Compound  Space group  Method  Formation energy [eV per atom]
LaRuZnGa2  P4/mmm  r2SCAN  -0.5